First-principles data

DFT (PBEsol) run on PdNb3 (Pm-3n) finished: ΔHf = -0.17 eV atom⁻¹
DFT (PBEsol) run on CdCuNaS2 (P3m1) finished: frequency of the lowest Γ-point optical mode (negative values denote imaginary frequencies) = 44.45 1/cm